HSE12s+SOC predicts that a (110)-oriented surface of AgRuScY (P4mm, #99) (4.7 Å thick film) has a density of states within about 0.2 eV of the Fermi level of 0.636 states/eV per atom. r2SCAN meta-GGA gives a (11-20)-oriented surface of Au2MgSrGe2 (P-3m1, #164) (4.4 Å thick film) a density of states within about 0.2 eV of the Fermi level of 0.354 states/eV per atom.